1. CeNi2P2 (No. 139), Ni(P)⁰ defect, 25-atom cell, from the pure elements: GGA-PBEsol defect formation enthalpy ΔH_f 1.54 eV
2. Sr3TiCr2O9 (No. 156), V(Sr)⁰ defect (site 1 of 2), 45-atom cell, from the pure elements: r2SCAN meta-GGA (remark: doubtful: it includes the strain energy of another functional's geometry) defect formation enthalpy ΔH_f 8.09 eV
3. HfZr2Cu (No. 123), Zr(Cu)⁰ defect, 32-atom cell, from the pure elements: r2SCAN meta-GGA defect formation enthalpy ΔH_f 1.98 eV
4. Ti2Pd3Te8Se2 (P3m1), neutral Te-on-Pd antisite (site 3 of 3), 45-atom cell, from the pure elements: HSE06+D3(BJ) (remark: doubtful: it includes the strain energy of another functional's geometry) defect formation enthalpy ΔH_f 1.28 eV